Compound & Symmetry & Case & Method & Interchain E$_{b}$ (HSE06, no vdW) [meV/Å] \\
\hline
orthorhombic antimony(III) sulfide & Pnma & scheme: MBD-FI, parts: chains & HSE06 without dispersion (on r2SCAN+D3's structures) & 122 \\